{"formula": "Ni", "sg": "Fm-3m", "case": "Nb substituting for Ni, 1 in 27", "xc": "OFR2", "remark": "doubtful", "cell spin magnetic moment [μ_B]": 12.97}
{"formula": "NbCo4Ni", "sg": "F-43m", "case": "Hf_{Nb}, 1 in 4", "xc": "HISS", "remark": "doubtful", "cell spin magnetic moment [μ_B]": 27.04}
{"formula": "Hf2Sn2S5Se3", "sg": "Pm", "case": "Sb_{S} (site 2 of 5), 1 in 10", "xc": "rVV10", "remark": "doubtful", "cell spin magnetic moment [μ_B]": 0.311, "highest spin magnetic moment among all atomic sites [μ_B]": 0.094}
{"formula": "wurtzite ZnO", "sg": "P63mc", "case": "Mo substituting for Zn, 1 in 18", "xc": "r2SCAN+rVV10", "remark": "doubtful", "cell spin magnetic moment [μ_B]": 2}